r2SCAN+rVV10 run on amorphous As2Se3, reaction As-As + HF → As-F + H-As of one molecule with one As-As bond, at one 2.52 Å bond picked as typical, with the attacked As bonded to 2 Se and 1 As, and the leaving As to 2 Se and 1 As at angles of 93° and 106° to the bond, at the transition state (remark: a learned potential made the glass; the highest of 3 saddles; a higher saddle may lie on the way) finished: Bader charge on the attacked As atom = 0.56 e, Bader charge on the leaving As atom = 0.39 e, Bader charge q of the F from the incoming molecule = -0.74 e, Bader effective charge of the H atom that undergoes transfer = 0.13 e